DFT results

We ran hybrid DFT (HSE06) on AgCu2SbTe4 in I-42m, tetragonal and found that its theoretical band-gap energy is 0.00 eV.
We ran r2SCAN+rVV10 on CaY2Te4 in R-3m, rhombohedral and found that its shear modulus is 17 GPa and its Young's modulus is 43 GPa.
When Li2AgAs in Cmcm, orthorhombic is calculated with r2SCAN+rVV10, the theoretical band-gap energy is 0.30 eV.
We ran DFT (r2SCAN) on Rh3Cu in I4/mmm, tetragonal and found that its theoretical band-gap energy is 0.00 eV.
We ran DFT (r2SCAN) on the Cu11As (113) surface in P4/mmm, tetragonal and found that its work function is 4.80 eV.
When ScBr2 in P-3m1, trigonal is calculated with r2SCAN+D4, the energy of exfoliation is 11.6 meV/Å².
We ran r2SCAN+rVV10 on TlBi2 in P6/mmm and found that its formation enthalpy is 0.00 eV atom⁻¹.
When TiNb6Se13 in P6_3/m, hexagonal is calculated with r2SCAN+rVV10, the ρ_calc is 6.29 g/cc, the formation energy ΔEcp relative to the most competing phases is 17 meV atom⁻¹, the cohesion energy is 5.10 eV atom⁻¹ and the density of states at the Fermi energy is 0.31 per eV per atom.
We ran DFT (r2SCAN) on CuS in P-3m1, trigonal and found that its ρ_calc is 4.69 g/cc, its formation energy ΔEcp relative to the most competing phases is 45 meV atom⁻¹, its cohesion energy is 3.66 eV atom⁻¹ and its density of states at the Fermi energy is 0.52 per eV per atom. Measurements on CuS (P63/mmc) find a cohesive energy of 670.2 kJ/mol (298.15 K, atomisation enthalpy at 298 K). Measurements on CuS (hexagonal, P63/mmc) find a density of 4.64 g/cm³.
When MgAl4N4 in R-3m is calculated with DFT (r2SCAN), the ρ_calc is 3.17 g/cc, the formation energy ΔEcp relative to the most competing phases is 187 meV atom⁻¹ and the cohesion energy is 5.18 eV atom⁻¹.
We ran a learned potential, on a structure that the potential relaxed and DFT didn't on Zn9Si in P-6m2, hexagonal and found that its equilibrium volume V0 from ML force field relaxation only (no DFT relaxation) is 14.89 Å3/atom, its energy of formation ΔEf from a machine-learned interatomic potential at the geometry optimized with that potential rather than DFT is 0.080 eV atom⁻¹ and its ΔE_MLIP vs. competing phases (MLIP-relaxed, not DFT-relaxed) is 80 meV atom⁻¹.
We ran DFT (r2SCAN) on Ni2RuIn6Te in Fmm2, orthorhombic and found that its formation enthalpy is -0.15 eV atom⁻¹.
We ran r2SCAN+rVV10 on the (111) surface of VMnP in P4/nmm and found that its work function is 4.62 eV.
We ran DFT (r2SCAN) on RbCrO2 in R-3m, rhombohedral and found that its magnetic moment is 0.00 μB per atom.
We ran DFT-PBEsol on Ba2Ca13Pt6In3 in C2/m, monoclinic and found that its ρ_calc is 5.71 g/cc, its formation energy ΔEcp relative to the most competing phases is 18 meV atom⁻¹ and its density of states at the Fermi energy is 0.40 per eV per atom.
We ran DFT (r2SCAN) on ordered Mg0.3Zn0.7F2 in Cmmm, orthorhombic and found that its bulk modulus is 113 GPa.